r2SCAN run on a-InZnO (In:Zn = 2:1), In atom (bonded to 5 O; 3.63 Å from the defect) at an O vacancy (charge +2; the missing O was bonded to 4 In and 1 Zn; nearest metals In at 2.3 Å, In at 2.3 Å, Zn at 2.4 Å, In at 2.4 Å and In at 2.5 Å) (remark: such values missed their lab check, which had only other elements; a learned potential made the glass) finished: indium-115 quadrupolar coupling C_Q = 224 MHz, asymmetry parameter η of the electric field gradient tensor = 0.48
LDA on r2SCAN+rVV10 geometries run on substrate-free ZrO₂ film 4 cation layers thick, cut parallel to the (110) plane of the non-polar Pbcn crystal, Miller indices referred to a 5.0 × 5.6 × 5.2 Å cell, 3 H₂O adsorbed per 39 Å² surface cell on each side (remark: the same calculation in r2SCAN+rVV10 missed its lab check; the Pbcn crystal isn't quite a minimum; the bare film is only metastable; it may have no barrier to the lower form; only metastable) finished: reaction energy per H₂O taken up by the bare film (negative if exothermic) = -1.710 eV
DD-r2SCAN run on cubic diamond (carbon), complex formed by H in an interstitial position and a substitutional Al impurity, M_tot = 0 μ_B at q = 0, M_tot = 1 μ_B at q = -1 (remark: the pair isn't bound at some charges; such values missed their lab check) finished: Franck–Condon relaxation energy in charge state 0 after a vertical transition from charge state -1 = 1.77 eV
DD-r2SCAN run on InGaZnO4 (P2/m), N on O's site next to Zn on Ga's site, with its cations ordered, on the O site with 2 Ga + 2 Zn neighbours at a mean 1.99 Å, net spin 2 μB at charge 0 and 1 μB at charge -1, in a metastable form at charge -1 (remark: one charge is never the lowest (negative U); the pair isn't bound at some charges; such values missed their lab check) finished: Eem for electron capture at q = 0 (vertical, if radiative) = 1.26 eV, vertical absorption energy for exciting an electron from the defect at charge -1 to the conduction band = 3.06 eV, vertical optical emission energy, defect to valence band, charge -1 before capture = 1.02 eV, vertical optical ionization energy, hole to the valence band, initial charge state 0 = 2.82 eV
ωB97M-V//ωB97X-D3(BJ) run on gas-phase dissociation LaPhCl2 → LaCl2 + Ph (remark: not checked against measurements) finished: bond cleavage energy at 0 K = 3.48 eV
RPBE//rev-vdW-DF2 run on SiCl₃–Cl bond-breaking step SiCl₄* → SiCl₃* + Cl* on Si-terminated t-WSi₂(112) with 4.0 N(CH₃)₂ nm⁻² preadsorbed, periodic surface cell of 1.24 square nanometres (remark: the barrier may be too low, as DFT didn't follow the whole path; the reactant is unbound in this method, so this means little) finished: barrier height from the adsorbed reactant to the transition state = 1.00 eV
rev-vdW-DF2 run on clean Si₀.₇₅Ge₀.₂₅(001)-2×1 slab, band of the wag of SiH2 bonded to two Si (mixed with the twist of SiH2 bonded to two Si; one mode per cell) at the reacting site after the step Si2H6(g) → Si2H5* + H* (at the two atoms of one dimer (bare Si and bare Si)), slab model with a cell area of 2.4 nm² (remark: not checked against measurements; the product may have lower forms) finished: IR intensity per cell with the field normal to the surface = 2.0 km/mol
harmonic transition-state theory on RPBE//rev-vdW-DF2 run on decomposition of surface-bound SiHCl₃ to surface-bound SiHCl₂ and Cl on Si-terminated Mo₃Si(110) bearing an Cl precoverage of 8.9 per nm², periodic surface cell of 1.35 square nanometres (remark: the saddle has no imaginary mode on a rigid slab; the surface itself rearranges; the layer rearranges into a higher form than its reference, and a lower one may exist; DFT didn't follow the whole path; the saddle is mainly another motion than the bond's breaking; the reactant is unbound in this method, so this means little) finished: log10 of the forward rate constant in s⁻¹ at 200 °C = -41.1, log10 of the forward rate constant in s⁻¹ at 300 °C = -32.1, log10 of the forward rate constant in s⁻¹ at 400 °C = -25.8
r2SCAN+rVV10 run on pristine InAs(110), C atom (in C2H6In; bonded to 3 H and In; one of 2 alike) of the adsorbed product of the step InMe3 → InMe2* + Me*, surface coverage 0.64 nm⁻² (remark: the product may have lower forms) finished: carbon–hydrogen bond length = 1.09 angstrom, carbon–indium bond length = 2.17 angstrom, z − z(top heavy atom of the adsorbate-free surface) = 1.8 angstrom
r2SCAN run on solute Ag at a Σ = 3 (110) twist boundary in BCC Mo, solute on the Mo site 1.2 Å away from the interface plane, boundary area of 0.84 nm² per solute atom (remark: this method missed its lab check) finished: E_seg vs. substitutional solute in bulk Mo (E_seg < 0: segregation favored) = -0.33 eV
ωB97M-V//ωB97X-D3(BJ) run on reactant complex (RC) of the protolysis NiClI(g) + HI(g) → NiI₂(g) + HCl(g), triplet electronic state (remark: not checked against measurements) finished: enthalpy change from the free reactants at 298 K = -40.2 kJ mol⁻¹
r2SCAN+rVV10 run on a free-standing (001) film of 10 cation layers cut from rutile (P42/mnm) TiO2, 2×2 cell, with 2 × (O replaced by 2 Cl) on each face per 84 Å² cell (remark: not checked against measurements) finished: effective CN in cation plane 1, numbered from the surface inward and averaged over both faces = 4.4, effective CN in cation plane 2, numbered from the surface inward and averaged over both faces = 4.5, effective CN in cation plane 3, numbered from the surface inward and averaged over both faces = 5.6, effective CN in cation plane 4, numbered from the surface inward and averaged over both faces = 5.7, effective CN in cation plane 5, numbered from the surface inward and averaged over both faces = 5.8